Simulation summary

formula & space group & case & theory & defect formation energy [eV] \\
\hline
FePd9Sn2 & P4/mmm, no. 123 & neutral interstitial H, 24 atoms per supercell, pure elements as reference & PBEsol & -0.41 \\
PdNi3Ga3Al & R3, no. 146 & neutral antisite Pd on the Al sublattice, 32 atoms per supercell, pure elements as reference & r²SCAN+rVV10 & 1.71 \\